Calculated properties

| compound | space group | system | functional | DOS within ~0.4 eV of EF [states/eV per atom] |
|---|---|---|---|---|
| Sn2Ir | Fm-3m, no. 225 | substitutional Li impurity at the Sn site, sublattice concentration 1/16 | rev-vdW-DF2 | 0.497 |
| Ta2Co | I4/mcm | - | DFT-HSE06 | 0.650 |